First-principles data

Q: What does r2SCAN give for the (010) surface of La6Ru2Zn (C2/m) (7.8 Å film)?
A: The electron work function is 2.84 eV.

Q: What does HISS give for a Ru3Co2Ni2(010) slab (Cm, #8) (slab thickness = 3.9 Å) (remark: doubtful: the run may have ended in a false, metastable or unconverged electronic or spin state)?
A: The electron work function is 4.22 eV.

Q: What does r2SCAN+rVV10+SOC give for La3GeN (P4/mbm)?
A: The theoretical band gap is 0.00 eV.

Q: What does HSE06 give for Ca replacing Mo (CaMo) in Cr3Si-type trimolybdenum silicide (1 of 24 replaced)?
A: The substitution energy is 3.34 eV.